Simulation summary

[DFT (LDA)] tungsten disulfide (WS2), 2D form, bilayer, 180° twist, S on top of W: CBM depth below vacuum = 4.2 eV